First-principles data

Compound; Method; Remark; Result
PtSeTe/PtSeS bilayer; r²SCAN+rVV10 with HSE06 band edges; -; conduction-band offset (PtSeTe minus PtSeS) 0.555 eV
amorphous SiO2/largely crystalline HfO2 with an oxide layer of 75% Sc and 25% Ga; r²SCAN with HSE06's opening; a learned potential made the glass; calculated slab band gap 5.064 eV
Fd3̄m Si(100) covered by P2₁3 PdGa(100); r²SCAN+rVV10 with HSE06 band edges; this method failed a lab check: a barrier's change between two metals on one substrate; "n-type Schottky barrier 0.68 eV; p-type Schottky barrier 0.44 eV"
La₃In/diamond(001) interface; r2SCAN; -; specific interfacial energy 2.08 J/m²
Fm3̄m Ni(110)/F4̄3m CdSe(110); r²SCAN+rVV10; this method failed a lab check: work of separation; work of separation W_sep 1.93 J/m²
Cr(110)/Ti-terminated 312 MAX-type Ti₃SiC₂(0001) interface; r²SCAN+rVV10; -; interlayer distance at the interface 2.43 Å
Hf4CuSi4 on c-BN(110); r2SCAN; -; specific interfacial energy 2.71 J/m²
interface between crystalline Ta₃Hf and ZrO₂, with 2 interfacial O atoms per nm²; r²SCAN with HSE06 band edges; "a learned potential made the glass; doubtful"; p-type Schottky barrier 4.199 eV
interface between Y₀.₈Ta₀.₂O₁.₇ and 4H-SiC; r²SCAN with hybrid band edges; "a learned potential made the glass; this method failed a lab check: barrier for electrons"; conduction-band offset (Y₀.₈Ta₀.₂O₁.₇ minus 4H-SiC) 0.069 eV
Rh₂P/CdSe(101̄0) interface; r²SCAN with HSE06 band edges; this method failed its lab check; "n-type Schottky barrier 0.11 eV; p-type Schottky barrier 1.31 eV"
F4̄3m ZnS(100) with a Fm3̄m CaO(100) overlayer; r²SCAN+rVV10 with HSE06 band edges; -; "valence-band offset (CaO minus ZnS) -1.16 eV; conduction-band offset (CaO minus ZnS) 0.75 eV"
Pm3̄m ZrRu(111)/Pca2₁ CoAsS(010); r²SCAN+rVV10; this method failed a lab check: work of separation; work of separation W_sep 2.79 J/m²